First-principles data

Crystal	Space group	System	Functional	Remark	E$_{int}$ of the pair (< 0 for attraction) [eV]
monoclinic Ga$_{5}$In$_{3}$Sb$_{9}$Ti	Cc	widely separated impurity pair	PBE0	doubtful: it includes the strain energy of another functional's geometry	-0.016
monoclinic Be$_{8}$O$_{7}$P	Cc	pair in the middle configuration	PET-OMat-S (machine-learned potential)	doubtful: the cell, or its vacuum, may be too small for this result	-1.179
orthorhombic AgBaNb$_{6}$O$_{9}$	Pmm2	pair in the middle configuration	SevenNet-0 (machine-learned potential)	-	1.132
trigonal Cl$_{2}$Se$_{12}$Y$_{21}$	P$\bar{3}$	widely separated impurity pair	hybrid DFT (HSE06)	doubtful: it includes the strain energy of another functional's geometry	0.023